First-principles data

| Compound | System | Functional | Remark | Result |
|---|---|---|---|---|
| V_O–H complex near the SiO₂/polar GaN interface | 2.5 Å into the amorphous SiO2 from interface 1, the Ga face, (0001), of GaN against SiO2 | HISS | one site in one model; the defect moves or rebonds away from this site; the passivant doesn't stay bonded at the defect; not checked against measurements | passivation reaction energy (negative if exothermic) exchanging atoms with H2 molecules (Fermi level at mid-gap of GaN) -0.90 eV |
| O_C + H near the SiO₂/4H-SiC interface on the (112̄0) face | 2.5 Å into the 4H-SiC from interface 1 | HSE06 | one site in one model; not checked against measurements | passivation reaction energy (negative if exothermic) exchanging atoms with H2 molecules (Fermi level at mid-gap of 4H-SiC) -0.68 eV |
| near-interface C_O plus H in an a-SiO₂/a-InGaZnO₄ stack | 6.4 Å into the amorphous InGaZnO4 from interface 2 | r2SCAN | one site in one model; includes a wider rearrangement of the stack; an unsure charge correction; its depth differs with its charge; not checked against measurements | passivation reaction energy (negative if exothermic) exchanging atoms with H2 molecules (Fermi level at mid-gap of amorphous InGaZnO4) -1.31 eV |
| substitutional N on the Si site with added H near the Si₄O₅N₂/Si(001) interface | 2.1 Å into the Si from interface 1 | HSE06 | one site in one model; includes a wider rearrangement of the stack; the passivant doesn't stay bonded at the defect; not checked against measurements | passivation reaction energy (negative if exothermic) exchanging atoms with H2 molecules (Fermi level at mid-gap of Si) -0.80 eV |
| O on N's site with added H near the interface of Al2O3 on Al0.25Ga0.75N(0001) | 3.6 Å into the Al0.25Ga0.75N from interface 1, the Ga face, (0001), of Al0.25Ga0.75N against Al2O3 | r2SCAN | one site in one model; not checked against measurements | passivation reaction energy (negative if exothermic) exchanging atoms with H2 molecules (Fermi level at mid-gap of Al0.25Ga0.75N) 1.48 eV |
| (V_O + 2H) defect near the interface of HfO₂ with the Ge(001) substrate | 0.4 Å into the amorphous HfO2 from interface 1, the upper (001) face of Ge against HfO2 | HSE06 | one site in one model; the passivant doesn't stay bonded at the defect; not checked against measurements | passivation reaction energy (negative if exothermic) exchanging atoms with H2 molecules (Fermi level at mid-gap of Ge) -1.54 eV |
| Ge dangling bond with O_3 back-bonding and an added H, near the GeO₂-on-Ge(001) interface | 3.6 Å into the amorphous GeO2 from interface 2 | r2SCAN | one site in one model; a nearby site is lower; a lower state of another sort isn't counted; a lower structure may be missing; not checked against measurements | passivation reaction energy (negative if exothermic) exchanging atoms with H2 molecules (Fermi level at mid-gap of Ge) -1.20 eV |
| substitutional P on the Si site with added H near the Si₃N₄/Si(001) interface | 1.2 Å into the Si from interface 1 | HISS | one site in one model; not checked against measurements | passivation reaction energy (negative if exothermic) exchanging atoms with H2 molecules (Fermi level at mid-gap of Si) 0.05 eV |
| substitutional P on the Si site with added H near the HfO₂/Si(001) interface | 3.1 Å into the Si from interface 1, the upper (001) face of Si against HfO2 | r2SCAN | one site in one model; its depth differs with its charge; not checked against measurements | passivation reaction energy (negative if exothermic) exchanging atoms with H2 molecules (Fermi level at mid-gap of Si) -0.36 eV |
| Se vacancy with added 2 H near the interface of amorphous Al2O3 on monolayer WSe2 | 1.6 Å into the monolayer WSe2 from interface 1 | r²SCAN+rVV10 | one site in one model; includes a wider rearrangement of the stack; not checked against measurements | passivation reaction energy (negative if exothermic) exchanging atoms with H2 molecules (Fermi level at mid-gap of monolayer WSe2) -0.74 eV |
| O vacancy with added H near the interface of amorphous Al₂O₃ on ZnO(112̄0) | 0.5 Å into the ZnO from interface 1 | r2SCAN | one site in one model; the passivant doesn't stay bonded at the defect; its depth differs with its charge; not checked against measurements | passivation reaction energy (negative if exothermic) exchanging atoms with H2 molecules (Fermi level at mid-gap of ZnO) -1.32 eV |
| O on N's site with added H near the interface of pseudomorphic Al0.25Ga0.75N on GaN(0001) | 3.4 Å into the Al0.25Ga0.75N from interface 1, the Ga face, (0001), of GaN against Al0.25Ga0.75N | HSE06 | one site in one model; its depth differs with its charge; not checked against measurements | passivation reaction energy (negative if exothermic) exchanging atoms with H2 molecules (Fermi level at mid-gap of GaN) 1.11 eV |
| regular As-As bond with 2 added H atoms near the Al₂O₃/As-terminated In₀.₅Ga₀.₅As(001) interface | 1.2 Å into the In0.5Ga0.5As from interface 2, the lower As-terminated (001) face of In0.5Ga0.5As against Al2O3 | HSE06 | one site in one model; a lower state of another sort isn't counted; not checked against measurements | passivation reaction energy (negative if exothermic) exchanging atoms with H2 molecules (Fermi level at mid-gap of In0.5Ga0.5As) -0.48 eV |
| V_O–H pair near the amorphous Al₂O₃/1L MoS₂ heterointerface | 1.5 Å into the amorphous Al2O3 from interface 1 | r²SCAN+rVV10 | one site in one model; includes a wider rearrangement of the stack; a lower structure may be missing; the passivant doesn't stay bonded at the defect; an unsure charge correction; its depth differs with its charge; not checked against measurements | passivation reaction energy (negative if exothermic) exchanging atoms with H2 molecules (Fermi level at mid-gap of monolayer MoS2) -0.71 eV |
| substitutional N on the Si site with added H near the Si₂N₂O/Si(001) interface | 3.9 Å into the Si from interface 1 | r2SCAN | one site in one model; an unsure charge correction; not checked against measurements | passivation reaction energy (negative if exothermic) exchanging atoms with H2 molecules (Fermi level at mid-gap of Si) -1.84 eV |